Simulation summary

compound  space group  system  functional  remark  result
IrHgF6  R-3  -  r2SCAN meta-GGA  -  conduction-band density-of-states effective mass 23 mₑ; effective DOS Nc (T = 300 K) 2.8e+21 per cm³; energy distance to the next-lowest conduction band with the same spin orientation 1.04 eV; hole effective mass mp* 5.9 mₑ; mdh* 7.1 mₑ; valence band effective density of states Nv at 300 K 4.7e+20 per cm³
FeDyGe2O7  C2/m  -  r²SCAN+U  elastically unstable  stiffness coefficient c44 15.3 GPa; stiffness coefficient c55 59.6 GPa; stiffness coefficient c66 51.3 GPa; stiffness coefficient c15 -22.3 GPa; stiffness coefficient c25 -27.4 GPa; stiffness coefficient c35 -12.1 GPa
VCuRb2Te4  Fddd  -  r²SCAN+rVV10  -  electric field gradient Vzz at Rb -0.77 ×10²¹ V/m²; (Vxx − Vyy)/Vzz at the Rb site 0.61; absolute value of eQV_zz/h at the rubidium nucleus 2.48 MHz; Rb NQR frequency ν_NQR (highest line) 1.32 MHz; electric field gradient Vzz at Cu -0.70 ×10²¹ V/m²; (Vxx − Vyy)/Vzz at the Cu site 0.49
Zn8Ag3Ca  P3m1  -  r2SCAN meta-GGA  -  absorption cross section per unit volume of a small sphere in water from 400 to 700 nm 12 μm²/μm³; absorption cross section per unit volume of a small sphere in water from 700 to 1350 nm 3.0 μm²/μm³
Ga3CoLa  I4mm  -  r2SCAN meta-GGA  -  electronic DOS at the Fermi energy 0.32 per eV per atom
AlPt2Sr2  Immm  -  r2SCAN meta-GGA  -  lightness in the CIE L*a*b* color space 78; colour parameter a* -3; CIE b* 9; C* 9
InWNb14  P4/mmm  -  r2SCAN meta-GGA  -  average Bader volume of Nb 17.6 Å^3; average Bader volume of W 21.0 Å^3; average Bader volume of In 21.5 Å^3
Rh2Sc3Si3  Cmcm  -  r2SCAN meta-GGA  -  lightness in the CIE L*a*b* color space 73; colour parameter a* 4; CIE b* -1; C* 4
Ga3Co8Mn4Si  R-3m  -  r2SCAN meta-GGA  -  electric field gradient Vzz at Si -0.70 ×10²¹ V/m²; (Vxx − Vyy)/Vzz at the Si site 0.00
Sr2SeO5  I4mm  -  HSE06 hybrid DFT  -  calculated minimum direct band gap 3.82 eV; calculated Eg (with SOC) 3.82 eV
RbCsSiSe3  C2/m  -  HSE06 hybrid DFT  -  calculated bandgap energy 3.07 eV
PtAuZn2  Cmmm  -  r2SCAN meta-GGA  -  reflectivity at 450 nm 45 %; reflectivity at 550 nm 59 %; reflectivity at 633 nm 66 %; reflectivity at 650 nm 67 %
C13H10CuN2O4  P2_1  -  r²SCAN+rVV10  -  n(C 2p) per atom summed over filled states 2.6; C 2p-band center vs. VBM (occupied states) -5.26 eV; n(O 2p) per atom summed over filled states 4.7; O 2p-band center vs. VBM (occupied states) -4.24 eV
Bi2In3O8  C2/m  -  HSE06 hybrid DFT  -  largest magnitude of the magnetisation integrated over one O-centred atomic sphere 0.14 Bohr magnetons
PaPSe  I4/mmm  -  r2SCAN meta-GGA  -  dNN(Pa–P) 2.78 Å; dNN(Pa–Se) 3.01 Å
YMgPt2Zn2  P-3m1  -  r2SCAN meta-GGA  -  average partial charge on yttrium by Bader partitioning 1.83 e; average partial charge on magnesium by Bader partitioning 1.60 e; average partial charge on platinum by Bader partitioning -1.79 e; average partial charge on zinc by Bader partitioning 0.07 e
IrSnSr2O6  P2_1/c  -  r2SCAN meta-GGA  -  ΔEf -2.11 eV per atom
Ni16Zr3Tb5As12  P-62m  -  r2SCAN meta-GGA  -  average Bader volume of Tb 16.1 Å^3; average Bader volume of Zr 13.1 Å^3; average Bader volume of Ni 12.8 Å^3; average Bader volume of As 18.4 Å^3
MoTa3  Pmma  -  r2SCAN meta-GGA  -  calculated bandgap energy 0.00 eV
InIrLa  C2/m  193Ir Mössbauer spectroscopy  r2SCAN meta-GGA  -  Ir isomer shift relative to Ir metal 0.87 mm/s
K4Zn3SnF12  Im-3m  -  r²SCAN shifted to the HSE06 gap  -  direct absorption edge (α = 10 μm⁻¹) 4.96 eV; direct-transition absorption coefficient α(589 nm) 0.00 per μm; ideal solar cell efficiency for a 0.5 μm thick absorber with direct absorption only 0.0 %
CaBa2S3  Immm  -  r²SCAN+rVV10  -  valence-band separation Ev1 − Ev2 0.00 eV
MgIn2Te4  I-42m  -  r²SCAN+rVV10  -  stiffness coefficient c11 42.9 GPa; stiffness coefficient c12 28.4 GPa; stiffness coefficient c13 21.2 GPa; stiffness coefficient c33 36.5 GPa; stiffness coefficient c44 19.0 GPa; stiffness coefficient c66 25.2 GPa
CaGa3CmO7  P2_1  -  r2SCAN meta-GGA  -  average volume per atom 13.6 Å3/atom
Ga3Pt4TiCa2  P-4m2  -  r2SCAN meta-GGA  -  dNN(Pt–Ga) 2.50 Å; dNN(Ti–Pt) 2.58 Å; dNN(Ca–Ga) 3.15 Å
Fe3La2B5  C2  -  r2SCAN meta-GGA  -  maximum ρλ over the transport axes 56.2 ×10⁻¹⁶ Ω m²
ordered Ba0.75Sr0.25Ag  Pm  -  r2SCAN meta-GGA  -  PDOS(EF) of barium 5d orbitals per eV per atom of Ba 0.91; PDOS(EF) of strontium 4d orbitals per eV per atom of Sr 0.61; PDOS(EF) of silver 4d orbitals per eV per atom of Ag 0.026
GaAu2Ag4  Cmmm  -  r2SCAN meta-GGA  -  reflectivity at 450 nm 70 %; reflectivity at 550 nm 69 %; reflectivity at 633 nm 72 %; reflectivity at 650 nm 74 %
Ni5V4  I4/mmm  -  r2SCAN meta-GGA  -  average volume per atom 11.6 Å3/atom
Pu2KBr8  P-1  -  r²SCAN+U  -  spin polarization of the current 100 %
Ag3Pd4Sb  I4/mmm  -  HSE06 hybrid DFT  -  calculated bandgap energy 0.00 eV
C5H6ClN3O3  P2_1/c  -  r²SCAN+rVV10  -  dNN(H–N) 1.02 Å; dNN(C–H) 1.08 Å; dNN(O–N) 1.25 Å; dNN(C–N) 1.33 Å; minimum C–C interatomic distance 1.37 Å; dNN(C–Cl) 1.73 Å